[HSE06 ΔSCF on r²SCAN+rVV10 geometries] bare a-InGaZnO4 surface, surface Zn atom (bonded to 3 O, and to Cl of the adsorbate; 0.8 Å below the adsorbate-free surface's top heavy atom; one of 2 alike) beside reacted Cl2 (split into Cl (on Zn) and Cl (on O and Zn)), coverage = 0.86/nm2 (remark: its lab check passed, but had no case like this; one small patch, and a learned potential made the glass; its calibration, in a metal, may not carry over; other products may be lower): Zn 2p3/2 XPS binding energy referred to the vacuum level of the surface before adsorption and calibrated to a single measured peak = 1028.14 eV
[r²SCAN-D4/SMD//B3LYP-D4] the aqueous cleavage of the Si-N bond of Si(NH2)F2-NH2 (a cluster model of silicon nitride) by OH⁻, 3 further explicit waters, etchant at 1 mol/L, associative path (remark: this method missed its lab check): relative Gibbs energy of the post-reaction complex (25 °C, separated reactants as zero) = -80.7 kJ mol⁻¹
[vdW-DF2] CoCp(CO)2 adsorbed on bare Ni(111), associative (non-dissociative) adsorption at 1.20 nm⁻² (remark: the same calculation in r2SCAN+rVV10 missed its lab check): E_slab+ads − E_slab − E_ads,free = -1.25 eV
[rev-vdW-DF2] SiH3Cl* dissociation to SiH2Cl* and H* on C54-phase TiSi2(131) with mixed Si/Ti termination (indexed with a < b < c) (remark: this method missed its lab check; it probably has a faster way to split): reaction barrier measured from the adsorbed reactant = 0.02 eV, E_TS − E(gas-phase reactant) = -1.56 eV
[rev-vdW-DF2//r²SCAN+rVV10] clean Ir(111) surface after uptake of 15.7 H atoms/nm², removal of one surface atom as IrH(g), simulation cell with a 0.76 nm² cross-section parallel to the surface (remark: not checked against measurements; an upper bound): E_removal (easiest site found, any ligands from the surface) = 7.38 eV
[a collision-limit estimate on ωB97M(2)//PBE0-D3(BJ)] gas-phase reaction ZrF4(NH3) → ZrF4 + NH3 (remark: not checked against measurements): upper-bound log10 k(p→∞) at 200 °C, with k in s⁻¹ = 6.3, upper-bound log10 k(p→∞) at 300 °C, with k in s⁻¹ = 8.1, upper-bound log10 k(p→∞) at 400 °C, with k in s⁻¹ = 9.4
[transition-state theory on r²SCAN+rVV10] TiN (100), bare, reaction [C6H5S]* + Ru(EtCp)2 → EtCp* + [C6H5S]Ru(EtCp) (Ru(EtCp)2 = bis(ethylcyclopentadienyl)ruthenium) at a full inhibitor layer of benzenethiol (bound by PhSH → C6H5S* + ½ H2; 2.8 per nm²), less one molecule per cell,, in-plane cell area 1.78 nm², pressure of the gas 10 Pa (remark: not checked against measurements; a lower path may exist; from a constrained structure, not a true saddle; its electronic state is in doubt; with estimated vibrations): log10 of the net rate per site in s⁻¹ at 150 °C, ignoring competing reactions = -33.2, log10 of the net rate per site in s⁻¹ at 250 °C, ignoring competing reactions = -26.2, log10 of the net rate per site in s⁻¹ at 350 °C, ignoring competing reactions = -21.6
[r²SCAN on HSE06 geometries] wurtzite zinc oxide, vacant oxygen site complexed with a nitrogen substitutional on oxygen, charge 0, spin 1/2, about Cs symmetry, nucleus: N with 4 Zn at 1.87 to 1.96 Å, part of the defect, 4.55 Å from the atom with the most spin (remark: this charge is never the stable one; in a test radical the isotropic part was over 25% off the all-electron value): ¹⁴N isotropic hyperfine coupling constant = 10.9 MHz, axial part b of the ¹⁴N hyperfine interaction (A∥ = a_iso + 2b) = 3.79 MHz
[r²SCAN] rutile GeO2 (P42/mnm), As on Ge's site next to F on O's site, in its lowest form at each charge (remark: not checked against measurements): lowest principal value of the force dipole tensor at defect charge q = 0 (positive when it dilates the crystal) = 14.5 eV, intermediate eigenvalue of the elastic dipole tensor in charge state 0 (positive for lattice expansion) = 15.6 eV, largest principal value of the elastic dipole tensor in charge state 0 (positive for lattice expansion) = 21.8 eV
[harmonic transition-state theory on rev-vdW-DF2] the reaction SiHBr2* → SiBr2* + H* on Mo(111) (remark: this method missed its lab check on barriers; the path may rise further; only an estimate, as no saddle converged; further bonds break past the saddle): log10 of the forward rate coefficient in s⁻¹ at 200 °C = 11.6, log10 of the forward rate coefficient in s⁻¹ at 300 °C = 11.9, log10 of the forward rate coefficient in s⁻¹ at 400 °C = 12.2, log10 of the reverse reaction rate per site in s⁻¹ at unit coverages and 300 °C = 8.1
[r²SCAN+rVV10] Ge substitutional at the Mo site of freestanding single-layer 2H-MoS2 (remark: such values missed their lab check): transition level ε(−1/−2) measured from the VBM = 1.82 eV, transition level ε(−1/−2) measured down from the CBM = -0.05 eV, ε(-1/-2) − E_vac = -4.34 eV
[ωB97M-V//ωB97X-D3(BJ)] gaseous Ni(CO)3, name: tricarbonylnickel: contribution of nickel 3d atomic orbitals to the molecular orbital that loses an electron on vertical ionization = 91 %, contribution of nickel 4s atomic orbitals to the molecular orbital that loses an electron on vertical ionization = 8 %, r_rms (ionized orbital, vertical ionization) = 0.8 angstrom
[r²SCAN+rVV10] amorphous SiO2 with a surface OH density of 4.1 nm⁻², band of the bend of OH bonded to Si (mixed with the rock of CH3 bonded to N; 2 modes per cell) at the reacting site after the step O-H* + O-Hf(C5H5)(NMe2)2* → (O)2Hf(C5H5)(NMe2)* + HNMe2 (earlier: HfCp(NMe2)3 binds at O-H and loses NMe2 as HNMe2), cell covering 1.5 square nanometres (remark: one small patch, and a learned potential made the glass; the product may have lower forms): share of the assigned vibration in the band = 72 %
[ωB97M-V//ωB97X-D3(BJ)] gas-phase dissociative ionization e⁻ + InCl(NMe2) → In(NMe2)⁺ + Cl + 2 e⁻ (remark: not checked against measurements): thermodynamic threshold (T = 0 K) = 9.32 eV
[PBEsol] β-gallium oxide, Va_O-mediated C_O diffusion, path: the lowest for long-range travel along one line, charge 0 (remark: a rival form or path lies close; not checked against measurements): migration volume (positive if pressure raises the barrier) = -9.7 Å3, dE_m/dε for in-plane biaxial strain, (001) plane (ε > 0 in tension) = 330 meV/%, strain derivative of the migration barrier for uniaxial stress along [100] (tensile strain positive) = 273 meV/%
[(RPA+rSE)@PBEsol//r²SCAN+rVV10] initially bare AlN(10-10), after adsorbing 6.5 HCl per nm², reaction HCl(g) → HCl(surface, split or whole), 0.93 nm² cell (remark: not checked against measurements): ΔE_r averaged over coverage from 0 to this value = -3.09 eV